{"formula": "cubic OsSi", "sg": "Pm-3m", "case": "free-standing (110) nanofilm (thickness 0.62 nm), 3 atomic layers, 300 K, current along [1-10]", "xc": "r²SCAN", "remark": "not checked against measurements", "ballistic conductance per width (Fermi level shifted by -0.2 eV) [G₀/nm]": 6.73, "ballistic conductance per width (Fermi level shifted by -0.1 eV) [G₀/nm]": 6.67, "ballistic conductance per width (Fermi level shifted by +0.1 eV) [G₀/nm]": 6.15, "ballistic conductance per width (Fermi level shifted by +0.2 eV) [G₀/nm]": 5.96}
{"formula": "cubic Nb₃Al", "sg": "Pm-3n", "case": "free-standing (110) nanofilm (thickness 1.01 nm), 11 atomic layers, both faces Nb-terminated and cut 0.92 Å above the next Al layer, 300 K, current along [001]", "xc": "PBEsol + non-self-consistent spin-orbit coupling on rescaled r2SCAN geometries", "remark": "not checked against measurements; functionals differ widely on its moments", "ballistic conductance per width [G₀/nm]": 6.53, "ballistic conductance per cross-sectional area [×10¹⁵ S/m²]": 0.504, "ratio to the bulk's ballistic conductance per area": 0.558, "ratio to the bulk's conductivity (at the same constant relaxation time)": 0.354}